DFT results

| Compound | Symmetry | System | Theory | Remark | Result |
|---|---|---|---|---|---|
| BePtBr6 | P1 | - | DFT-HSE06 | - | computed least direct gap 2.30 eV; computed band gap with spin-orbit coupling 2.12 eV |
| titanium(IV) oxysulfate | C2/c, no. 15 | - | DFT-r2SCAN | - | bulk modulus 72 GPa |
| MoCr2C2 | Pnma | - | DFT-r2SCAN | - | energy of formation -0.01 eV per atom |
| Na2W2O7 | Cmce | (021) surface | DFT-r2SCAN | - | surface energy 0.59 J/m² |
| Ni5Ga2SiB2 | P4/mbm | - | DFT-r2SCAN | - | energy of formation -0.21 eV per atom |
| AcCu3 | R-3m | - | r2SCAN+rVV10 | - | bulk modulus 80 GPa |
| Pt2TiAl | P63/mmc | (10-12) surface | the study of adsorption in HSE06+D4 (starting from r2SCAN's structures) | - | adsorption energy of Cl by HSE06+D4 -2.43 eV |
| Ge₃Si (202̄1) | P3m1, no. 156 | - | r2SCAN+rVV10 | may be polar | surface energy 1.28 J/m² |
| Ta₃Be₂Si (230) | Pnma, no. 62 | - | DFT-r2SCAN | - | surface energy 2.89 J/m² |
| Li3Cd6In3Te4Se8 | P-4 | neutral Cd vacancy, Cd-rich | r2SCAN+rVV10 | - | defect formation energy 3.50 eV |
| Cs16Rb8La8H4OF42 | P1 | - | DFT-r2SCAN | - | net moment 0.00 μB per atom |
| K2Ca7 | P-3m1 | - | r2SCAN+rVV10 | - | volume 47.1 Å³ per atom |
| Y7Co6Al5 | C2/m | - | DFT-r2SCAN | - | energy of formation -0.32 eV per atom |
| La₅Os₂Si₂Sb₂O₃Br | P4/nmm, no. 129 | - | r2SCAN+rVV10 | - | density 7.70 g/cm³; energy above competing phases 16 meV/atom; cohesive energy 6.34 eV/atom; states at Fermi level 0.30 per eV per atom |
| La₅Th₃Ge₆ (101̄0) | R3, no. 146 | - | DFT-r2SCAN | - | surface energy 1.05 J/m² |
| ZnAl₂P₂S | Imm2, no. 44 | - | DFT-r2SCAN | - | energy of formation -0.82 eV per atom |